First-principles data

[r2SCAN] PtTi₂ScN (I4/mcm, no. 140), neutral Sc vacancy (V_Sc), 30-atom supercell: mean outward displacement of first-shell atoms from the defect site = 0.002 Å, maximum atomic displacement in the host lattice = 0.112 Å
[r2SCAN] CaInGe (P63/mmc), neutral In vacancy, 36-atom cell: mean outward displacement of first-shell atoms from the defect site = -0.173 Å, maximum atomic displacement in the host lattice = 0.433 Å
[r2SCAN] Ga₄In₄As₃Sb₅ (Pmm2, no. 25), neutral Sb vacancy (V_Sb) (site 5 of 5), 32-atom supercell: mean outward displacement of first-shell atoms from the defect site = -0.102 Å, maximum atomic displacement in the host lattice = 0.811 Å
[r2SCAN] Cu₇Au₅ (C2/m, no. 12), neutral Cu vacancy (V_Cu) (site 4 of 4), 36-atom supercell: mean outward displacement of first-shell atoms from the defect site = -0.021 Å, maximum atomic displacement in the host lattice = 0.144 Å
[PBEsol] Ni₆PdFe (P6̄m2, no. 187), neutral antisite Fe on the Ni sublattice (Fe_Ni) (site 1 of 2), 24-atom supercell: mean outward displacement of first-shell atoms from the defect site = 0.001 Å, maximum atomic displacement in the host lattice = 0.021 Å
[r2SCAN] AuBaSbTe₃ (P2₁/m, no. 11), neutral Ba vacancy (V_Ba), 24-atom supercell: mean outward displacement of first-shell atoms from the defect site = -0.067 Å, maximum atomic displacement in the host lattice = 0.947 Å
[r2SCAN] Zn₂TlRbSb₂ (P3̄m1, no. 164), neutral Zn vacancy (V_Zn), 24-atom supercell: mean outward displacement of first-shell atoms from the defect site = -0.060 Å, maximum atomic displacement in the host lattice = 0.157 Å
[r2SCAN] In2Al3P5 (Cm), neutral Al vacancy (site 1 of 3), 30-atom cell: mean outward displacement of first-shell atoms from the defect site = -0.636 Å, maximum atomic displacement in the host lattice = 2.212 Å
[r2SCAN] Sn₆ScLa (P4/mmm, no. 123), neutral La vacancy (V_La), 32-atom supercell: mean outward displacement of first-shell atoms from the defect site = -0.172 Å, maximum atomic displacement in the host lattice = 0.194 Å
[r2SCAN] InZn₄Pt₃La₂ (P4̄m2, no. 115), neutral antisite In on the Zn sublattice (In_Zn) (site 2 of 3), 30-atom supercell: mean outward displacement of first-shell atoms from the defect site = 0.062 Å, maximum atomic displacement in the host lattice = 0.107 Å
[r2SCAN] MoW₃O₈ (Cm, no. 8), neutral W vacancy (V_W) (site 3 of 3), 36-atom supercell: mean outward displacement of first-shell atoms from the defect site = 0.163 Å, maximum atomic displacement in the host lattice = 0.371 Å
[r2SCAN] orthorhombic BaH₄P₂O₈, neutral H vacancy (V_H) (site 2 of 2), 60-atom supercell: mean outward displacement of first-shell atoms from the defect site = 0.189 Å, maximum atomic displacement in the host lattice = 0.211 Å
[r2SCAN] VTiSi₄ (C2/m, no. 12), neutral vanadium vacancy (Vac_V), 36-atom supercell: mean outward displacement of first-shell atoms from the defect site = -0.085 Å, maximum atomic displacement in the host lattice = 0.150 Å
[r2SCAN] Y₂SrTe₄ (P2/m, no. 10), neutral Y vacancy (V_Y) (site 1 of 2), 28-atom supercell: mean outward displacement of first-shell atoms from the defect site = -0.268 Å, maximum atomic displacement in the host lattice = 0.666 Å
[r2SCAN] AgRaLiAs₂ (I4̄m2, no. 119), neutral antisite Ag on the Li sublattice (Ag_Li), 25-atom supercell: mean outward displacement of first-shell atoms from the defect site = 0.043 Å, maximum atomic displacement in the host lattice = 0.049 Å
[r2SCAN] Ti6PtTe2 (P-62m), neutral Te vacancy, 27-atom cell: mean outward displacement of first-shell atoms from the defect site = -0.019 Å, maximum atomic displacement in the host lattice = 0.166 Å
[PBEsol] Al₈Cr₄Lu (I4/mmm, no. 139), neutral antisite Lu on the Al sublattice (Lu_Al) (12-fold site), 26-atom supercell (remark: doubtful): mean outward displacement of first-shell atoms from the defect site = 0.055 Å, maximum atomic displacement in the host lattice = 0.111 Å
[r2SCAN] Mo₂BaK₂O₈ (R3̄m, no. 166), neutral antisite Ba on the K sublattice (Ba_K), 26-atom supercell: mean outward displacement of first-shell atoms from the defect site = -0.052 Å, maximum atomic displacement in the host lattice = 0.070 Å
[r2SCAN] Al₆GaP₆As (R3m, no. 160), neutral antisite As on the P sublattice (As_P) (site 6 of 6), 42-atom supercell: mean outward displacement of first-shell atoms from the defect site = 0.057 Å, maximum atomic displacement in the host lattice = 0.059 Å
[rVV10] TaW₂VS₈ (P3m1, no. 156), neutral S vacancy (Vac_S) (site 2 of 8), 36-atom supercell: mean outward displacement of first-shell atoms from the defect site = 0.306 Å, maximum atomic displacement in the host lattice = 1.112 Å
[r2SCAN] InIrSr₂O₆ (C2/m, no. 12), neutral O vacancy (V_O) (4-fold site), 30-atom supercell: mean outward displacement of first-shell atoms from the defect site = -0.002 Å, maximum atomic displacement in the host lattice = 0.494 Å
[r2SCAN] InZr₂ScN (P4/mmm, no. 123), neutral N vacancy (V_N), 30-atom supercell: mean outward displacement of first-shell atoms from the defect site = -0.009 Å, maximum atomic displacement in the host lattice = 0.062 Å
[r2SCAN] InSc₄YN₆ (P3m1, no. 156), neutral antisite In on the Sc sublattice (In_Sc) (site 4 of 4), 36-atom supercell: mean outward displacement of first-shell atoms from the defect site = 0.067 Å, maximum atomic displacement in the host lattice = 0.069 Å
[r2SCAN] Pd₂LaBaAs₂ (P3̄m1, no. 164), neutral antisite Pd on the As sublattice (Pd_As), 24-atom supercell: mean outward displacement of first-shell atoms from the defect site = 0.112 Å, maximum atomic displacement in the host lattice = 0.113 Å